Calculations on ordered Ga₀.₂Al₀.₈As (R3m, #160) (ε_biax = +1.2% in the (0001) plane) with PBE yield a lattice strain perpendicular to the (0001) planes of -0.556 %.

With PBE+D3(BJ), we obtain for gamma-GaSe (R3m) (+1% biaxial strain in the (0001) plane) a lattice strain perpendicular to the (0001) planes of -0.675 %.